low-density amorphous InGaZnO4 (5.53 g/cm³), 10 O atoms (those within 4 Å of the defect) at an O vacancy (charge 0; the missing O was bonded to 1 In, 2 Ga and 1 Zn; nearest metals Ga at 1.7 Å, Zn at 1.8 Å, In at 2.4 Å, Ga at 2.5 Å and Ga at 3.4 Å) by r²SCAN (remark: not checked against measurements; a learned potential made the glass) -> initial-state contribution to the mean oxygen 1s binding-energy shift from the same atoms in the absence of the defect -0.05 eV